DFT results

Calculations on the reaction MoCl5 → MoCl4* + Cl* at a full inhibitor layer of aniline (bound by aniline → C6H6N* + ½ H2; 2.6 per nm²) on clean (110) surface of molybdenum (1.54 nm² supercell, gas pressure 10 Pa) with transition-state theory on r²SCAN+rVV10 (remark: not checked against measurements; each molecule is taken to wait as the bound ion; from a constrained structure, not a true saddle; the adsorbed precursor is ionized, so this holds only at about one per cell; the inhibitors move aside, over an unknown barrier; the top may be a constrained point on the way into the layer; with estimated vibrations) yield a log10 of the frequency factor for reaction of the adsorbed molecule in s⁻¹ at 400 °C of 12.0 and a log10 of the first-order rate constant for reaction of the adsorbed species, in s⁻¹, at 400 °C of -6.6.